| Compound | Space group | Case | Theory | a [Å] | c-axis length [Å] | ρ [g cm⁻³] | Mean nearest-neighbor separation [Å] | Minimum first-shell distance around C [Å] | Longest C bond length in the first coordination shell [Å] |
|---|---|---|---|---|---|---|---|---|---|
| tetragonal VTiCN | P4/mmm | uniaxial strain ε = +2% along [001] | DFT (PBEsol) | 2.954 | 4.225 | 5.623 | 2.089 | 2.089 | 2.112 |